{"compound": "Co2Pt4Ni3", "space_group": "C2/m, no. 12", "method": "BEEF-vdW", "density of states N(E) averaged over approximately EF ± 0.4 eV [states/eV per atom]": 1.230, "spin polarization near the Fermi level [%]": -52.61, "largest single-site spin moment (m_max) [μ_B]": 1.900}
{"compound": "AuCu3-type YTl3(111) surface", "space_group": "Pm-3m, no. 221", "system": "thickness t = 10.8 Å", "method": "LDA", "remark": "doubtful", "density of states N(E) averaged over approximately EF ± 0.2 eV [states/eV per atom]": 0.666}
{"compound": "LaScGa6", "space_group": "P4/mmm, no. 123", "system": "N_i[0] defect, 32-atom cell, chemical potentials of the pure elements", "method": "optB86b-vdW", "remark": "doubtful: it includes the strain energy of another functional's geometry", "ΔEf [eV]": 0.08}
{"compound": "Cs2PoCl2Br4", "space_group": "I4/mmm, no. 139", "method": "HSE06", "average volume per atom [Å³ per atom]": 38.7}